Simulation summary

Task: estimate the r²SCAN result for monoclinic GaTaO$_4$ (gallium orthotantalate) (space group No. 12).
Answer: F$_{vib}$ including zero-point energy at 50 K 71 meV/atom, F$_{vib}$ including zero-point energy at 100 K 70 meV/atom, F$_{vib}$ including zero-point energy at 200 K 62 meV/atom, F$_{vib}$ including zero-point energy at 298 K 46 meV/atom, F$_{vib}$ including zero-point energy at 600 K -36 meV/atom and F$_{vib}$ including zero-point energy at 1000 K -201 meV/atom

Task: estimate the r²SCAN result for hexagonal CoNi$_7$ (space group No. 187).
Answer: F$_{vib}$ including zero-point energy at 50 K 36 meV/atom, F$_{vib}$ including zero-point energy at 100 K 34 meV/atom, F$_{vib}$ including zero-point energy at 200 K 20 meV/atom, F$_{vib}$ including zero-point energy at 298 K -5 meV/atom, F$_{vib}$ including zero-point energy at 600 K -123 meV/atom and F$_{vib}$ including zero-point energy at 1000 K -338 meV/atom

Task: estimate the r²SCAN+rVV10 result for tetragonal AgCuIn$_2$Se$_4$ (space group No. 121).
Answer: F$_{vib}$ including zero-point energy at 50 K 23 meV/atom, F$_{vib}$ including zero-point energy at 100 K 16 meV/atom, F$_{vib}$ including zero-point energy at 200 K -11 meV/atom, F$_{vib}$ including zero-point energy at 298 K -49 meV/atom, F$_{vib}$ including zero-point energy at 600 K -209 meV/atom and F$_{vib}$ including zero-point energy at 1000 K -481 meV/atom

Task: estimate the r²SCAN result for monoclinic Li$_4$Sr$_3$Si$_2$N$_6$ (space group No. 12).
Answer: F$_{vib}$ including zero-point energy at 50 K 75 meV/atom, F$_{vib}$ including zero-point energy at 100 K 73 meV/atom, F$_{vib}$ including zero-point energy at 200 K 65 meV/atom, F$_{vib}$ including zero-point energy at 298 K 51 meV/atom, F$_{vib}$ including zero-point energy at 600 K -29 meV/atom and F$_{vib}$ including zero-point energy at 1000 K -188 meV/atom

Q: What does r²SCAN give for orthorhombic GdRu$_2$B$_2$ (space group No. 70)?
A: The F$_{vib}$ including zero-point energy at 50 K is 56 meV/atom, the F$_{vib}$ including zero-point energy at 100 K is 54 meV/atom, the F$_{vib}$ including zero-point energy at 200 K is 40 meV/atom, the F$_{vib}$ including zero-point energy at 298 K is 18 meV/atom, the F$_{vib}$ including zero-point energy at 600 K is -88 meV/atom and the F$_{vib}$ including zero-point energy at 1000 K is -284 meV/atom.

Task: estimate the r²SCAN+rVV10 result for tetragonal CuGa$_2$AsTe$_2$ (space group No. 119).
Answer: F$_{vib}$ including zero-point energy at 50 K 27 meV/atom, F$_{vib}$ including zero-point energy at 100 K 22 meV/atom, F$_{vib}$ including zero-point energy at 200 K 0.0 meV/atom, F$_{vib}$ including zero-point energy at 298 K -34 meV/atom, F$_{vib}$ including zero-point energy at 600 K -179 meV/atom and F$_{vib}$ including zero-point energy at 1000 K -432 meV/atom

Task: estimate the r²SCAN result for monoclinic Sr$_2$BiRuO$_6$ (space group No. 14).
Answer: F$_{vib}$ including zero-point energy at 50 K 49 meV/atom, F$_{vib}$ including zero-point energy at 100 K 46 meV/atom, F$_{vib}$ including zero-point energy at 200 K 32 meV/atom, F$_{vib}$ including zero-point energy at 298 K 10 meV/atom, F$_{vib}$ including zero-point energy at 600 K -100 meV/atom and F$_{vib}$ including zero-point energy at 1000 K -302 meV/atom

Task: estimate the r²SCAN result for orthorhombic BaLa$_2$O$_4$ (space group No. 63).
Answer: F$_{vib}$ including zero-point energy at 50 K 41 meV/atom, F$_{vib}$ including zero-point energy at 100 K 37 meV/atom, F$_{vib}$ including zero-point energy at 200 K 22 meV/atom, F$_{vib}$ including zero-point energy at 298 K -4 meV/atom, F$_{vib}$ including zero-point energy at 600 K -124 meV/atom and F$_{vib}$ including zero-point energy at 1000 K -341 meV/atom

Q: What does r²SCAN give for hexagonal SmCdGa (space group No. 189)?
A: The F$_{vib}$ including zero-point energy at 50 K is 20 meV/atom, the F$_{vib}$ including zero-point energy at 100 K is 14 meV/atom, the F$_{vib}$ including zero-point energy at 200 K is -12 meV/atom, the F$_{vib}$ including zero-point energy at 298 K is -50 meV/atom, the F$_{vib}$ including zero-point energy at 600 K is -210 meV/atom and the F$_{vib}$ including zero-point energy at 1000 K is -483 meV/atom.

Q: What does r²SCAN+U+rVV10 give for hexagonal RbNiBr$_3$ (rubidium nickel tribromide) (space group No. 194)?
A: The F$_{vib}$ including zero-point energy at 50 K is 18 meV/atom, the F$_{vib}$ including zero-point energy at 100 K is 10 meV/atom, the F$_{vib}$ including zero-point energy at 200 K is -20 meV/atom, the F$_{vib}$ including zero-point energy at 298 K is -62 meV/atom, the F$_{vib}$ including zero-point energy at 600 K is -235 meV/atom and the F$_{vib}$ including zero-point energy at 1000 K is -524 meV/atom.

Q: What does r²SCAN give for cubic Co$_2$TiGe (space group No. 225)?
A: The F$_{vib}$ including zero-point energy at 50 K is 39 meV/atom, the F$_{vib}$ including zero-point energy at 100 K is 38 meV/atom, the F$_{vib}$ including zero-point energy at 200 K is 25 meV/atom, the F$_{vib}$ including zero-point energy at 298 K is 2 meV/atom, the F$_{vib}$ including zero-point energy at 600 K is -110 meV/atom and the F$_{vib}$ including zero-point energy at 1000 K is -317 meV/atom.

Q: What does r²SCAN give for tetragonal Bi$_2$CuO$_4$ (bismuth cuprate) (space group No. 130)?
A: The F$_{vib}$ including zero-point energy at 50 K is 52 meV/atom, the F$_{vib}$ including zero-point energy at 100 K is 49 meV/atom, the F$_{vib}$ including zero-point energy at 200 K is 35 meV/atom, the F$_{vib}$ including zero-point energy at 298 K is 13 meV/atom, the F$_{vib}$ including zero-point energy at 600 K is -94 meV/atom and the F$_{vib}$ including zero-point energy at 1000 K is -293 meV/atom.

Q: What does r²SCAN+rVV10 give for Ba2 Ga1 P1 Sn1 (space group P2₁/m, #11)?
A: The F$_{vib}$ including zero-point energy at 50 K is 22 meV/atom, the F$_{vib}$ including zero-point energy at 100 K is 15 meV/atom, the F$_{vib}$ including zero-point energy at 200 K is -13 meV/atom, the F$_{vib}$ including zero-point energy at 298 K is -52 meV/atom, the F$_{vib}$ including zero-point energy at 600 K is -216 meV/atom and the F$_{vib}$ including zero-point energy at 1000 K is -493 meV/atom.

Q: What does r²SCAN give for rhombohedral LaCr$_4$Se$_8$ (space group No. 166)?
A: The F$_{vib}$ including zero-point energy at 50 K is 28 meV/atom, the F$_{vib}$ including zero-point energy at 100 K is 24 meV/atom, the F$_{vib}$ including zero-point energy at 200 K is 3 meV/atom, the F$_{vib}$ including zero-point energy at 298 K is -29 meV/atom, the F$_{vib}$ including zero-point energy at 600 K is -171 meV/atom and the F$_{vib}$ including zero-point energy at 1000 K is -418 meV/atom.

Task: estimate the r²SCAN result for Ba2AlSbO6 (space group Fm-3m).
Answer: F$_{vib}$ including zero-point energy at 50 K 61 meV/atom, F$_{vib}$ including zero-point energy at 100 K 59 meV/atom, F$_{vib}$ including zero-point energy at 200 K 51 meV/atom, F$_{vib}$ including zero-point energy at 298 K 34 meV/atom, F$_{vib}$ including zero-point energy at 600 K -55 meV/atom and F$_{vib}$ including zero-point energy at 1000 K -229 meV/atom

Task: estimate the r²SCAN result for luzonite-type In$_{0.25}$Ga$_{0.75}$N.
Answer: F$_{vib}$ including zero-point energy at 50 K 73 meV/atom, F$_{vib}$ including zero-point energy at 100 K 72 meV/atom, F$_{vib}$ including zero-point energy at 200 K 64 meV/atom, F$_{vib}$ including zero-point energy at 298 K 49 meV/atom, F$_{vib}$ including zero-point energy at 600 K -31 meV/atom and F$_{vib}$ including zero-point energy at 1000 K -191 meV/atom

Q: What does r²SCAN give for BaAs2O6 (space group C2/c)?
A: The F$_{vib}$ including zero-point energy at 50 K is 74 meV/atom, the F$_{vib}$ including zero-point energy at 100 K is 72 meV/atom, the F$_{vib}$ including zero-point energy at 200 K is 62 meV/atom, the F$_{vib}$ including zero-point energy at 298 K is 45 meV/atom, the F$_{vib}$ including zero-point energy at 600 K is -41 meV/atom and the F$_{vib}$ including zero-point energy at 1000 K is -208 meV/atom.

Q: What does r²SCAN give for Ba2SnOF6 (space group Cc)?
A: The F$_{vib}$ including zero-point energy at 50 K is 44 meV/atom, the F$_{vib}$ including zero-point energy at 100 K is 41 meV/atom, the F$_{vib}$ including zero-point energy at 200 K is 25 meV/atom, the F$_{vib}$ including zero-point energy at 298 K is 0.0 meV/atom, the F$_{vib}$ including zero-point energy at 600 K is -118 meV/atom and the F$_{vib}$ including zero-point energy at 1000 K is -333 meV/atom.

Q: What does r²SCAN give for monoclinic KYbSiS$_4$ (space group No. 4)?
A: The F$_{vib}$ including zero-point energy at 50 K is 40 meV/atom, the F$_{vib}$ including zero-point energy at 100 K is 36 meV/atom, the F$_{vib}$ including zero-point energy at 200 K is 17 meV/atom, the F$_{vib}$ including zero-point energy at 298 K is -11 meV/atom, the F$_{vib}$ including zero-point energy at 600 K is -138 meV/atom and the F$_{vib}$ including zero-point energy at 1000 K is -364 meV/atom.

Task: estimate the r²SCAN result for orthorhombic BaAuSF (space group No. 67).
Answer: F$_{vib}$ including zero-point energy at 50 K 28 meV/atom, F$_{vib}$ including zero-point energy at 100 K 22 meV/atom, F$_{vib}$ including zero-point energy at 200 K -2 meV/atom, F$_{vib}$ including zero-point energy at 298 K -36 meV/atom, F$_{vib}$ including zero-point energy at 600 K -185 meV/atom and F$_{vib}$ including zero-point energy at 1000 K -442 meV/atom

Task: estimate the r²SCAN result for orthorhombic Cu$_3$NbTe$_2$S$_2$ (space group No. 35).
Answer: F$_{vib}$ including zero-point energy at 50 K 31 meV/atom, F$_{vib}$ including zero-point energy at 100 K 27 meV/atom, F$_{vib}$ including zero-point energy at 200 K 6 meV/atom, F$_{vib}$ including zero-point energy at 298 K -25 meV/atom, F$_{vib}$ including zero-point energy at 600 K -163 meV/atom and F$_{vib}$ including zero-point energy at 1000 K -405 meV/atom

Task: estimate the r²SCAN+rVV10 result for cubic dirubidium sulfide.
Answer: F$_{vib}$ including zero-point energy at 50 K 17 meV/atom, F$_{vib}$ including zero-point energy at 100 K 9 meV/atom, F$_{vib}$ including zero-point energy at 200 K -22 meV/atom, F$_{vib}$ including zero-point energy at 298 K -65 meV/atom, F$_{vib}$ including zero-point energy at 600 K -240 meV/atom and F$_{vib}$ including zero-point energy at 1000 K -533 meV/atom

Task: estimate the r²SCAN+rVV10 result for rhombohedral BiInS$_2$ (space group No. 160).
Answer: F$_{vib}$ including zero-point energy at 50 K 21 meV/atom, F$_{vib}$ including zero-point energy at 100 K 14 meV/atom, F$_{vib}$ including zero-point energy at 200 K -14 meV/atom, F$_{vib}$ including zero-point energy at 298 K -54 meV/atom, F$_{vib}$ including zero-point energy at 600 K -219 meV/atom and F$_{vib}$ including zero-point energy at 1000 K -497 meV/atom

Task: estimate the r²SCAN+rVV10 result for monoclinic Ba$_3$In$_2$As$_4$ (space group No. 12).
Answer: F$_{vib}$ including zero-point energy at 50 K 19 meV/atom, F$_{vib}$ including zero-point energy at 100 K 12 meV/atom, F$_{vib}$ including zero-point energy at 200 K -17 meV/atom, F$_{vib}$ including zero-point energy at 298 K -57 meV/atom, F$_{vib}$ including zero-point energy at 600 K -225 meV/atom and F$_{vib}$ including zero-point energy at 1000 K -508 meV/atom